When a neutral Al monovacancy (next to 1 N) in Al$_3$N$_2$As (space group P6$_3$mc, #186) (simulation box of 48 atoms) is calculated with hybrid DFT (HSE06), the density of electronic states g(E) within roughly 0.4 eV on either side of the Fermi level is 0.053 states/eV per atom.

We ran PET-OMat-S (machine-learned potential) on BaCa$_3$Mg$_4$P$_4$H$_4$ (space group I4mm, #107) and found that its bulk modulus B is 43 GPa.

When a neutral Mg monovacancy in Mg$_3$PdGa$_2$Al$_3$ (space group P31m, #157) (simulation box of 27 atoms) is calculated with rSCAN, the density of electronic states g(E) within roughly 0.4 eV on either side of the Fermi level is 0.354 states/eV per atom.

We ran DFT-PBEsol on a Te-for-Bi substitution in hexagonal K$_3$Bi (space group P6$_3$/mmc, #194) (sublattice concentration 1/6) (remark: doubtful) and found that its net μ$_{spin}$ per cell is 0.249 μ_B and its largest single-site spin moment (m$_{max}$) is 0.007 μ_B.

When AgAuSnS2Te (space group Cc) is calculated with DFT-PBEsol, the ΔE$_f$ is -0.13 eV atom⁻¹.

When LiCO$_2$ (space group P2$_1$/c, #14) is calculated with DFT-PBEsol, the c-axis length is 9.843 angstrom and the lattice angle β of the conventional cell is 113.6 °.

We ran r2SCAN+rVV10 on a Cu-for-Sb substitution (next to 3 Se and 3 Te) in Sb$_2$Se$_2$Te (space group R3m, #160) (sublattice concentration 1/14) and found that its lattice parameter along the a axis is 4.091 angstrom, its c-axis length is 29.72 angstrom, its avg. dopant–NN distance (6 neighbors) is 3.203 angstrom and its change in cell volume per atom is -1.301 %.

We ran vdW-DF2 on Zr3SSe4Te (space group P3m1) (remark: doubtful: the average over energy may be far from the value at the Fermi level itself, and can even change the other way) and found that its density of electronic states g(E) within roughly 0.4 eV on either side of the Fermi level is 0.185 states/eV per atom.

When Hf4Ni4BiSb3 (space group Fmm2) is calculated with N12, the calculated energy band gap is 0.00 eV.

When a Br-for-I substitution in BiSeI (space group Pnma, #62) (sublattice concentration 1/8) is calculated with DFT-PBEsol, the calculated width of the largest electronic gap close to E$_F$ is 1.390 eV and the calculated gap between the highest occupied and lowest unoccupied levels is 1.390 eV. In experiments on undoped BiSeI (SbSI type, Pnma), the band gap is 1.32 eV.

When a Br-for-Te substitution in La$_4$SbAs$_2$Te (space group P2/m, #10) (sublattice concentration 1/4) is calculated with hybrid DFT (HSE06), the density of electronic states g(E) within roughly 0.4 eV on either side of the Fermi level is 0.283 states/eV per atom.

We ran optB88-vdW on a S-for-Se substitution (site 5 of 5) in NbW$_3$Se$_5$Te$_3$ (space group P1, #1) (sublattice concentration 1/10) and found that its density of electronic states g(E) within roughly 0.4 eV on either side of the Fermi level is 0.436 states/eV per atom.

We ran hybrid DFT (HSE06) on a neutral Sr self-interstitial in SrGa$_6$ (space group P4/mmm, #123) (simulation box of 28 atoms) and found that its density of electronic states g(E) within roughly 0.4 eV on either side of the Fermi level is 0.230 states/eV per atom.

When a two-dimensional (2D) nanosheet of TaOI$_2$ (space group C2/m, #12) (2-layer stack) is calculated with DFT (LDA) (remark: doubtful), the harmonic mean of the directional hole effective masses is 0.966 m0.

We ran r2SCAN+rVV10 on a Te-for-As substitution in In$_2$Al$_2$P$_3$As (space group Fmm2, #42) (sublattice concentration 1/4) (remark: doubtful: it includes the strain energy of another functional's geometry) and found that its ΔE$_{sub}$ is 1.31 eV.

We ran HISS on a (010)-oriented IrPTe surface (space group Pca2$_1$, #29) (slab thickness = 18.2 Å) and found that its calculated min. direct gap is 1.733 eV.

When ZnCdIn$_2$Ga$_2$Se$_4$Te$_4$ (space group C2, #5) is calculated with MS0, the calculated energy band gap is 1.19 eV.

When a neutral Al monovacancy (site 2 of 5) in GaAl$_5$P$_2$As$_4$ (space group P3m1, #156) (relative to the pure elements, supercell of 48 atoms) is calculated with WC (remark: doubtful: it includes the strain energy of another functional's geometry), the formation energy E$_f$ is 3.87 eV.

When a neutral Ti monovacancy (site 1 of 3) in Ti$_5$Co$_6$Cu (space group C2/m, #12) (relative to the pure elements, supercell of 24 atoms) is calculated with PET-OMat-S (machine-learned potential), the formation energy E$_f$ is 2.56 eV.

When an In-for-Pb substitution in PbClBr (space group Pnma, #62) (sublattice concentration 1/8) is calculated with r2SCAN+rVV10, the ΔE$_{sub}$ is 1.30 eV.

When an As-for-S substitution in SrCuSF (space group P4/nmm, #129) (sublattice concentration 1/8) is calculated with WC (remark: doubtful), the net μ$_{spin}$ per cell is 0.217 μ_B and the largest single-site spin moment (m$_{max}$) is 0.052 μ_B.

When a (100)-oriented Hf$_2$B$_3$ surface (space group Cmcm, #63) (slab thickness = 5.2 Å) is calculated with DFT (r2SCAN), the ⟨d$_{NN}$⟩ is 2.070 angstrom, the separation of the film's two opposite outermost atomic planes is 3.489 angstrom and the minimum nearest-neighbour distance is 1.804 angstrom.

When a neutral Pd vacancy in PdZn3 (space group C2/m) (32-atom cell) is calculated with WC, the density of electronic states g(E) within roughly 0.4 eV on either side of the Fermi level is 0.292 states/eV per atom.

We ran DFT (r2SCAN) on Y8Bi2TeS5 (space group Immm) and found that its average volume per atom is 24.9 Å³ per atom.